Computed values

Compound	Case	Method	Remark	Most stable charge state over the full EF range of the a-In2O3 bandgap [e]
H_i near the a-HfO2/a-In2O3 interface	0.6 Å inside a-In2O3 from interface 1, coordinated by 1 O (q = +1) or by 2 Hf and 1 In (q = -1)	HISS	one site in one model; shallow levels aren't counted; its depth differs with its charge	1